Crystal  Case  Functional  Remark  Mean phonon-defect scattering rate τ⁻¹ at a frequency of 2 THz [ns⁻¹]  Mean phonon-defect scattering rate τ⁻¹ at a frequency of 3 THz [ns⁻¹]  Mean phonon-defect scattering rate τ⁻¹ at a frequency of 4 THz [ns⁻¹]  Mean phonon-defect scattering rate τ⁻¹ at a frequency of 6 THz [ns⁻¹]  Mean phonon-defect scattering rate τ⁻¹ at a frequency of 8 THz [ns⁻¹]  Mean phonon-defect scattering rate τ⁻¹ at a frequency of 12 THz [ns⁻¹]
4H-silicon carbide  Zn at the Si position, polytype: 4H, site: Si (hexagonal), charge: -1, unpaired electrons: 1, defect conc.: 1E20/cm³, free-carrier scattering: not included  r2SCAN + T-matrix and Boltzmann transport  this method missed its lab check on dopants that give free carriers; the defect's scattering is probably a little low; leaves out scattering by the defect's spin or reorientation; rough, as its electronic state depends on the k-points  0.48  3.5  29  220  94  110